Simulation summary

Q: What does DFT-HSE06 give for the neutral point defect Al(P) (site 1 of 2) in trigonal ordered AlAs₀.₅P₀.₅ (P3m1, No. 156) (32-atom supercell) (remark: doubtful)?
A: The computed widest gap near the Fermi level is 0.556 eV, the net spin moment of the cell is 0.500 μB and the largest spin moment on one atom is 0.054 μB.

Task: estimate the DFT-r2SCAN result for the point defect In(Ge) in tetragonal ordered Sn₀.₅Ge₀.₅O₂ (I4₁/a, No. 88) (x_In = 25%).
Answer: computed widest gap near the Fermi level 1.425 eV and computed gap between filled and empty levels 0.000 eV